Calculated properties

Formula & Space group & Case & Method & Remark & γ_surf [J/m^2] \\
\hline
Sr2MgSb2 & Cmc21 & (010) surface, 8.8 Å film & PET-MAD-S 1.6 (machine-learned potential) & - & 0.66 \\
NiAuSn6 & C2/m & (110) surface, 9.9 Å film & DFT (PBEsol) & - & 0.63 \\
Au2Zn2Al & Cmc21 & (110) surface, 12.5 Å film & DFT (PBEsol) & doubtful: the cells may differ in a second way, such as a distortion that only some of them made, so their differences needn't come from the stated change & 1.13 \\
Hf2CrN3(010) surface & Immm & 8.9 Å slab & HSE06 hybrid DFT & doubtful: it includes the strain energy of another functional's geometry & 1.14 \\
layered perovskite Sr2TiO4(100) surface & - & 5.8 Å slab & MS-B86bl & doubtful: it includes the strain energy of another functional's geometry & 0.99 \\
Cs2CuAuCl6(100) surface & I4/mmm & 14.2 Å slab & MS0 & doubtful: it includes the strain energy of another functional's geometry & 0.12 \\
SrIrBN(100) surface & P4/nmm & 5.6 Å slab & rMS-RPBEl & doubtful: it includes the strain energy of another functional's geometry & 1.50 \\
TiPd(010) surface & P21/m & 11.3 Å slab & MS-PBEl & doubtful: it includes the strain energy of another functional's geometry & 1.91 \\
Cu2In2Sb(100) surface & C2/m & 12.8 Å slab & r2SCAN meta-GGA & doubtful: it includes the strain energy of another functional's geometry & 0.53 \\
NaRhSe2(11-20) surface & R-3m & 9.4 Å slab & DFT-LDA & doubtful: it includes the strain energy of another functional's geometry & 1.01 \\
AuBi2Sb(11-20) surface & R-3m & 10.7 Å slab & r2SCAN meta-GGA & - & 0.41 \\
HfPdSi(010) surface & P21/m & 7.8 Å slab & MACE-MPA-0 (machine-learned potential) & - & 2.07 \\
Mg5YAg6 & P2/m & (001) surface, 7.1 Å film & r2SCAN meta-GGA & - & 0.91 \\
TiAl5(010) surface & Cmmm & 12.5 Å slab & HSE06 hybrid DFT & doubtful: it includes the strain energy of another functional's geometry & 1.00 \\
Y2NiAl4Si2 & I4/mmm & (101) surface, 8.0 Å film & vdW-DF2 & doubtful: it includes the strain energy of another functional's geometry & 1.00 \\
V4Fe5Al(101) surface & P4/mmm & 11.1 Å slab & r2SCAN+rVV10 & doubtful: it includes the strain energy of another functional's geometry & 3.19 \\